Simulation summary

Within r²SCAN, CaGa3CmO7 in P21 is found to have an average QTAIM charge of Ca of 1.65 e, an average QTAIM charge of Ga of 1.89 e, a mean net Bader charge per curium atom of 2.20 e and an average QTAIM charge of O of -1.36 e.